Q: What does ωB97M-V//ωB97X-D3(BJ) give for the gas-phase oxidative addition CoCp(CO) + SiH2Cl2 → CoH(SiHCl2)Cp(CO) (remark: this method missed its lab check on transition metals' reaction enthalpies)?
A: The heat of reaction ΔH at 298 K is -91.0 kJ mol⁻¹, the free enthalpy of reaction Δ$_{r}$G at 100 °C and 1 bar is -17.7 kJ mol⁻¹, the free enthalpy of reaction Δ$_{r}$G at 200 °C and 1 bar is 2.6 kJ mol⁻¹, the free enthalpy of reaction Δ$_{r}$G at 300 °C and 1 bar is 22.8 kJ mol⁻¹ and the free enthalpy of reaction Δ$_{r}$G at 400 °C and 1 bar is 42.9 kJ mol⁻¹.

Task: estimate the r²SCAN+rVV10 result for substitutional defect Co_Mo in an unsupported 2H-MoTe$_{2}$ sheet one monolayer thick.
Answer: favored charge state with the Fermi energy at the gap centre 0.00 e

Task: estimate the ωB97X-D3(BJ) result for the transition state of the gas-phase oxidative addition Ir(C2H4)Cp + H2O → IrH(C2H4)Cp(OH) (singlet path).
Answer: absolute value of the imaginary frequency 1251 cm^-1 and sum of Hirshfeld charges on the atoms of the first reactant 0.10 e

Task: estimate the HSE06 on r²SCAN geometries result for Zn-site In at the (111) ISF in ZnSe in F-43m, No. 216 (charge +1) (remark: not checked against measurements).
Answer: dopant segregation energy at the site closest to the fault plane, taken from the side of the polar fault with the lower dopant energy, negative values meaning segregation is favored -0.010 eV

Q: What does r²SCAN+rVV10 give for the Al adatom defect in free-standing monolayer WS$_{2}$ (2H phase) (remark: depends on the cell's size; not checked against measurements)?
A: The binding energy of the free neutral atom to the sheet (positive if bound) is 1.18 eV.

Q: What does r²SCAN+rVV10 give for one Kr atom in normal-density amorphous SiO$_{2}$ generated by bond switching (at one cell's lowest site, centred 3.6 Å from the nearest atom of the undisturbed glass, closest contact Kr to O 3.61 Å, at rest) (remark: the glass is a bond-switching model)?
A: The highest harmonic vibrational wavenumber of the guest in the rigid glass is 20 cm^-1 and the 2nd highest harmonic frequency from the guest-only partial Hessian is 20 cm^-1.

Task: estimate the r²SCAN+rVV10 result for polar orthorhombic (Pca21) HfO2 with Y on 6.25% of the cation sites and compensating vacancies on 1.56% of the O sites ((111) film at +2% biaxial strain, one quasi-random Hf30Y2O63 cell) (remark: not checked against measurements).
Answer: mean strain-clamped static permittivity, electronic plus ionic 24.0, ε$_{⊥}$ (static, normal to the film plane, fixed strain) 22.3, ⟨ε$_{∞}$⟩ 4.65, static dielectric constant along the long a axis at fixed strain 20.0, static dielectric constant along b at fixed strain 25.2 and ε$_{33}$^S (static, polar axis c) 26.7

Q: What does PBEsol ΔSCF on r²SCAN+rVV10 geometries give for a surface Co atom (bonded to 9 Co, and to O of the adsorbate; 0.1 Å above the adsorbate-free surface's top heavy atom; one of 3 alike) beside intact adsorbed O2 on clean Co(0001) (coverage 1.19 per nm²) (remark: at best metastable, as a reacted form is lower; about the mean of a spin-split line)?
A: The binding energy offset of the cobalt 2p3/2 photoemission peak from the substrate's own peak is -0.07 eV.